DFT results

crystal, system, functional, remark, decadic logarithm of K_eq at 25 °C
reaction [Mo(OH)4(H2O)2] + C2H5NO2 ⇌ [Mo(C2H4NO2)(OH)3(H2O)] + 2 H2O in aqueous solution, "ligand, in any protonation state: glycinate", r²SCAN-D4/SMD//B3LYP-D4 with 12 explicit outer waters, "not checked against measurements, and ωB97M-V/SMD's mean absolute error on binding constants is 2.5 log units", 2.7